Computed values

formula  system  functional  remark  result
thermal ALD of CoSi2 on Co/Si-terminated CoSi2(110) from CoCl2, then SiH3CH3  doses: 10 Pa for 2 s then 100 Pa for 10 s, with 5 s purges  a mean-field microkinetic model on rev-vdW-DF2 (worse than guessing on published processes)  this model missed its lab check; growth may be false or begin too cold, as the functionals may put it too far downhill; growth from the precursor alone may be false; some by-products' volatility is assumed; saturation is unsure, as dense layers rebuild the surface; self-limited growth, off the film's composition; growth may be false, as a reactant would probably just condense  net growth per cycle of cobalt at a deposition temperature of 100 °C 12 atoms/nm²; net growth per cycle of silicon at a deposition temperature of 100 °C 0.00 atoms/nm²
thermal ALD of Co on Co(0001) from Co(EtCp)2 and (CH3)2NNH2  doses: 10 Pa for 2 s then 100 Pa for 10 s, with 5 s purges  a mean-field microkinetic model on RPBE//rev-vdW-DF2 (worse than guessing on published processes)  this model missed its lab check; the model has no sink for the precursor's carbon, so any that stays limits growth; saturation is unsure, as dense layers rebuild the surface; no growth of Co; that may be false, as this functional puts deposition too far uphill  net growth per cycle of cobalt at a deposition temperature of 100 °C 0.00 atoms/nm²; net growth per cycle of cobalt at a deposition temperature of 200 °C 0.00 atoms/nm²; net growth per cycle of cobalt at a deposition temperature of 300 °C 0.00 atoms/nm²; net growth per cycle of cobalt at a deposition temperature of 400 °C 0.00 atoms/nm²